First-principles data

We ran LDA (VWN) on In2SeS in P-6m2 and found that its mean electron mass is 0.07 m_e.
When orthorhombic NaBiZr2O6 in #38 is calculated with PBE, the mean electron mass is 0.52 m_e.
We ran PW91 on monoclinic Mg2GeSiN4 in #4 and found that its mean electron mass is 0.31 m_e.
We ran WC on Mg6STe5 in Cm and found that its mean electron mass is 0.19 m_e.
We ran LDA on monoclinic GeSSe in #5 (ordered, space group C2) and found that its mean electron mass is 0.59 m_e.
We ran LDA on tetragonal SrSnBr4 in #129 and found that its mean electron mass is 0.53 m_e.
We ran PBEsol on InGa5Al2As8 in Cm and found that its mean electron mass is 0.04 m_e.
We ran r2SCAN on hexagonal ScAlO3 in #194 and found that its mean electron mass is 1.42 m_e.
When tetragonal GeZr3O8 in #115 is calculated with PBEsol, the mean electron mass is 0.35 m_e.
We ran PBE on BaPbZr2O6 in Pmm2 (+1% uniaxial strain along [001]) and found that its mean electron mass is 0.62 m_e.
When orthorhombic SnSi3C4 in #38 (-0.8% axial strain in the [100] direction) is calculated with r2SCAN, the mean electron mass is 0.29 m_e.
We ran r2SCAN on tetragonal Cd2TeS in #115 and found that its mean electron mass is 0.11 m_e.
When trigonal ScAl4BN6 in #156 is calculated with PBE, the mean electron mass is 0.76 m_e.
When Li5Cl4Br in I4/mmm is calculated with PBE+D3(BJ), the mean electron mass is 0.45 m_e.
When Zn2Al2O5 in P63/mmc is calculated with PBE, the mean electron mass is 0.29 m_e.
When tetragonal CsGeI3 in #127 is calculated with PBEsol, the mean electron mass is 0.07 m_e.